First-principles data

Sr2Ni3CuSi2 (P3m1)
functional: DFT (r2SCAN)
absorption of a small sphere in water (400 to 700 nm): 29 μm²/μm³
absorption of a small sphere in water (700 to 1350 nm): 5.5 μm²/μm³

NaBiCdO4 (Imma)
functional: DFT (r2SCAN)
formation energy: -1.26 eV/atom

Au₅Ag₂Sb (Cmmm, #65)
functional: DFT (r2SCAN)
interband ε2 (3 eV): 9.0
interband ε2 (5 eV): 5.1

CdAg₂Cs₂ (R3̄m, #166)
functional: r2SCAN+rVV10
resistivity times mean free path along worst axis: 76.9 ×10⁻¹⁶ Ω m²
spin polarisation of current: -1 %

C13H10N2O4 (P-1)
functional: r2SCAN+rVV10
hole mass (at 16° from [111]): 3.0 m_e
hole mass (at 19° from [11−1]): 7.2 m_e
hole mass (at 12° from [1−10]): 23 m_e

Zr4Ti3 (P63/m)
functional: DFT (r2SCAN)
nearest neighbours (Ti–Ti): 2.88 Å
nearest neighbours (Zr–Ti): 2.94 Å
nearest neighbours (Zr–Zr): 3.10 Å

WLaSr₂O₆ (P1̄, #2)
functional: r2SCAN+U
elastic constant (C44): 53.6 GPa
elastic constant (C55): 42.6 GPa
elastic constant (C66): 65.4 GPa
elastic constant (C14): 0.5 GPa
elastic constant (C15): 6.3 GPa
elastic constant (C16): -1.1 GPa

Pd₃RhBa₂Ge₄ (P4̄m2, #115)
functional: DFT (r2SCAN)
mean Bader basin volume (Ba): 24.5 Å³
mean Bader basin volume (Rh): 20.9 Å³
mean Bader basin volume (Pd): 21.4 Å³
mean Bader basin volume (Ge): 18.9 Å³

C₁₂H₇CuN₆O₂ (P2₁, #4)
functional: r2SCAN+rVV10
nearest neighbours (N–H): 1.03 Å
nearest neighbours (C–H): 1.09 Å
nearest neighbours (C–N): 1.15 Å
nearest neighbours (C–O): 1.22 Å
nearest neighbours (C–C): 1.38 Å
nearest neighbours (Cu–N): 1.91 Å

γ-ammonium hexafluorosilicate
functional: r2SCAN+rVV10 shifted to the HSE06 gap
onset of direct absorption at 1 per μm: 9.99 eV
computed onset above band gap: 0.57 eV
onset of direct absorption at 10 per μm: 10.36 eV
direct absorption at 589 nm: 0.00 per μm
efficiency of an ideal solar cell 0.5 μm thick by direct absorption: 0.0 %

MgBa₂H₆ (P3̄m1, #164)
functional: DFT (r2SCAN)
mean electron effective mass: 0.42 m_e

PuSc₃Na₃S₈ (R3̄m, #166)
functional: DFT (r2SCAN)
hole mass (in the ab plane): 1.3 m_e
hole mass (along c): 6.6 m_e